DFT results

Mo₂RuPd intermetallic (space group No. 139), 99Ru Mössbauer resonance; DFT (r2SCAN); Ru IS vs. Ru metal 0.01 mm/s; electric quadrupole interaction parameter eQV_zz for ruthenium 0.01 mm/s; Ru-site Vzz 0.094 ×10²¹ V/m²; η of the EFG at Ru 0.00
C₅H₅Cl₂Ru (space group No. 15), 99Ru Mössbauer resonance; r2SCAN+rVV10; Ru IS vs. Ru metal -0.61 mm/s; electric quadrupole interaction parameter eQV_zz for ruthenium 0.62 mm/s; Ru-site Vzz 8.04 ×10²¹ V/m²; η of the EFG at Ru 0.90
RuTa₂O₇F (space group No. 65), 99Ru Mössbauer resonance; DFT (r2SCAN); Ru IS vs. Ru metal 0.06 mm/s; electric quadrupole interaction parameter eQV_zz for ruthenium 0.78 mm/s; Ru-site Vzz 10.0 ×10²¹ V/m²; η of the EFG at Ru 0.95
lithium thallium ruthenium bromide LiTlRuBr₆ (space group No. 149), 99Ru Mössbauer resonance; r2SCAN+rVV10; Ru IS vs. Ru metal -0.52 mm/s; electric quadrupole interaction parameter eQV_zz for ruthenium -1.44 mm/s; Ru-site Vzz -18.7 ×10²¹ V/m²; η of the EFG at Ru 0.00
Y₂ScRu₂ intermetallic (space group No. 71), 99Ru Mössbauer resonance; DFT (r2SCAN); Ru IS vs. Ru metal 0.13 mm/s; electric quadrupole interaction parameter eQV_zz for ruthenium -0.59 mm/s; Ru-site Vzz -7.56 ×10²¹ V/m²; η of the EFG at Ru 0.64
Ni₃RuPt intermetallic (space group No. 2), 99Ru Mössbauer resonance; DFT (r2SCAN); Ru IS vs. Ru metal -0.10 mm/s; electric quadrupole interaction parameter eQV_zz for ruthenium 0.26 mm/s; Ru-site Vzz 3.32 ×10²¹ V/m²; η of the EFG at Ru 0.50
MgVRuIr intermetallic (space group No. 216), 99Ru Mössbauer resonance; DFT (r2SCAN); Ru IS vs. Ru metal -0.22 mm/s; electric quadrupole interaction parameter eQV_zz for ruthenium 0.00 mm/s
scandium ruthenium silicide Sc₂Ru₃Si (space group No. 194), 99Ru Mössbauer resonance; DFT (r2SCAN); Ru IS vs. Ru metal 0.03 mm/s; electric quadrupole interaction parameter eQV_zz for ruthenium -0.72 mm/s; Ru-site Vzz -9.24 ×10²¹ V/m²; η of the EFG at Ru 0.66
Y₂MnRu₃ intermetallic (space group No. 194), 99Ru Mössbauer resonance; DFT (r2SCAN); Ru IS vs. Ru metal 0.12 mm/s; electric quadrupole interaction parameter eQV_zz for ruthenium 0.20 mm/s; Ru-site Vzz 2.62 ×10²¹ V/m²; η of the EFG at Ru 0.97
MgTaCoRu intermetallic (space group No. 216), 99Ru Mössbauer resonance; DFT (r2SCAN); Ru IS vs. Ru metal -0.03 mm/s; electric quadrupole interaction parameter eQV_zz for ruthenium -0.01 mm/s; Ru-site Vzz -0.107 ×10²¹ V/m²; η of the EFG at Ru 0.00
MoMnRuAl intermetallic (space group No. 216), 99Ru Mössbauer resonance; DFT (r2SCAN); Ru IS vs. Ru metal -0.08 mm/s; electric quadrupole interaction parameter eQV_zz for ruthenium 0.09 mm/s; Ru-site Vzz 1.10 ×10²¹ V/m²; η of the EFG at Ru 0.00
Ag2RuO4 (space group C2/m), 99Ru Mössbauer spectrum; DFT (r2SCAN); Ru IS vs. Ru metal 0.14 mm/s; electric quadrupole interaction parameter eQV_zz for ruthenium 0.56 mm/s; Ru-site Vzz 7.18 ×10²¹ V/m²; η of the EFG at Ru 0.82
manganese ruthenium arsenide MnRuAs₂ (space group No. 31), 99Ru Mössbauer resonance; DFT (r2SCAN); Ru IS vs. Ru metal -0.52 mm/s; electric quadrupole interaction parameter eQV_zz for ruthenium 0.15 mm/s; Ru-site Vzz 1.88 ×10²¹ V/m²; η of the EFG at Ru 0.61
FeRu₂Ir₉ intermetallic (space group No. 123), 99Ru Mössbauer resonance; DFT (r2SCAN); Ru IS vs. Ru metal -0.18 mm/s; electric quadrupole interaction parameter eQV_zz for ruthenium -0.05 mm/s
La₂RuGa₆ intermetallic (space group No. 225), 99Ru Mössbauer resonance; DFT (r2SCAN); Ru IS vs. Ru metal -0.54 mm/s; electric quadrupole interaction parameter eQV_zz for ruthenium 0.00 mm/s
Y5RuGe2 (space group Pnma), 99Ru Mössbauer spectrum; DFT (r2SCAN); Ru IS vs. Ru metal 0.36 mm/s; electric quadrupole interaction parameter eQV_zz for ruthenium 1.03 mm/s; Ru-site Vzz 13.3 ×10²¹ V/m²; η of the EFG at Ru 0.25
RuRh₅Pt₂ intermetallic (space group No. 139), 99Ru Mössbauer resonance; DFT (r2SCAN); Ru IS vs. Ru metal -0.05 mm/s; electric quadrupole interaction parameter eQV_zz for ruthenium -0.10 mm/s; Ru-site Vzz -1.24 ×10²¹ V/m²; η of the EFG at Ru 0.00
ScMgRuPt intermetallic (space group No. 216), 99Ru Mössbauer resonance; DFT (r2SCAN); Ru IS vs. Ru metal -0.43 mm/s; electric quadrupole interaction parameter eQV_zz for ruthenium 0.00 mm/s
Y₂Ru₂Sn intermetallic (space group No. 15), 99Ru Mössbauer resonance; DFT (r2SCAN); Ru IS vs. Ru metal 0.03 mm/s; electric quadrupole interaction parameter eQV_zz for ruthenium 0.09 mm/s; Ru-site Vzz 1.16 ×10²¹ V/m²; η of the EFG at Ru 0.95
Ru₂HfGa intermetallic (space group No. 225), 99Ru Mössbauer resonance; DFT (r2SCAN); Ru IS vs. Ru metal -0.43 mm/s; electric quadrupole interaction parameter eQV_zz for ruthenium 0.00 mm/s
6H-perovskite Ba₃SmRu₂O₉, 99Ru Mössbauer resonance; DFT (r2SCAN); Ru IS vs. Ru metal -0.06 mm/s; electric quadrupole interaction parameter eQV_zz for ruthenium -0.76 mm/s; Ru-site Vzz -9.86 ×10²¹ V/m²; η of the EFG at Ru 0.08
Ti2RuZn (space group P4/mmm), 99Ru Mössbauer spectrum; DFT (r2SCAN); Ru IS vs. Ru metal 0.16 mm/s; electric quadrupole interaction parameter eQV_zz for ruthenium 0.00 mm/s; Ru-site Vzz 0.013 ×10²¹ V/m²; η of the EFG at Ru 0.00
Cs₃RuOF₅ (space group No. 107), 99Ru Mössbauer resonance; DFT (r2SCAN); Ru IS vs. Ru metal -0.44 mm/s; electric quadrupole interaction parameter eQV_zz for ruthenium 0.50 mm/s; Ru-site Vzz 6.41 ×10²¹ V/m²; η of the EFG at Ru 0.00
Ca₈RuAg₂ intermetallic (space group No. 8), 99Ru Mössbauer resonance; DFT (r2SCAN); Ru IS vs. Ru metal 0.12 mm/s; electric quadrupole interaction parameter eQV_zz for ruthenium -0.20 mm/s; Ru-site Vzz -2.54 ×10²¹ V/m²; η of the EFG at Ru 0.36
barium nickel ruthenium phosphide BaNiRuP₂ (space group No. 119), 99Ru Mössbauer resonance; DFT (r2SCAN); Ru IS vs. Ru metal -0.27 mm/s; electric quadrupole interaction parameter eQV_zz for ruthenium -0.06 mm/s; Ru-site Vzz -0.73 ×10²¹ V/m²; η of the EFG at Ru 0.00
bismuth ruthenium oxide BiRuO₄ (space group No. 15), 99Ru Mössbauer resonance; DFT (r2SCAN); Ru IS vs. Ru metal 0.03 mm/s; electric quadrupole interaction parameter eQV_zz for ruthenium -0.22 mm/s; Ru-site Vzz -2.89 ×10²¹ V/m²; η of the EFG at Ru 0.28
TiCoRuGe (space group F-43m), 99Ru Mössbauer spectrum; DFT (r2SCAN); Ru IS vs. Ru metal -0.29 mm/s; electric quadrupole interaction parameter eQV_zz for ruthenium -0.03 mm/s; Ru-site Vzz -0.41 ×10²¹ V/m²; η of the EFG at Ru 0.00
Sc₂MnRu₃ intermetallic (space group No. 194), 99Ru Mössbauer resonance; DFT (r2SCAN); Ru IS vs. Ru metal 0.21 mm/s
europium ruthenium boride EuRuB (space group No. 129), 99Ru Mössbauer resonance; r2SCAN+rVV10; Ru IS vs. Ru metal -0.08 mm/s; electric quadrupole interaction parameter eQV_zz for ruthenium 1.32 mm/s; Ru-site Vzz 17.1 ×10²¹ V/m²; η of the EFG at Ru 0.00
RuAgZn₂ intermetallic (space group No. 123), 99Ru Mössbauer resonance; DFT (r2SCAN); Ru IS vs. Ru metal -0.71 mm/s; electric quadrupole interaction parameter eQV_zz for ruthenium -0.03 mm/s; Ru-site Vzz -0.34 ×10²¹ V/m²; η of the EFG at Ru 0.00
MgCu2-type GdRu₂, 99Ru Mössbauer resonance; DFT (r2SCAN); Ru IS vs. Ru metal 0.13 mm/s; electric quadrupole interaction parameter eQV_zz for ruthenium -0.42 mm/s; Ru-site Vzz -5.46 ×10²¹ V/m²; η of the EFG at Ru 0.00
TiRuIrIn intermetallic (space group No. 216), 99Ru Mössbauer resonance; DFT (r2SCAN); Ru IS vs. Ru metal -0.52 mm/s; electric quadrupole interaction parameter eQV_zz for ruthenium 0.00 mm/s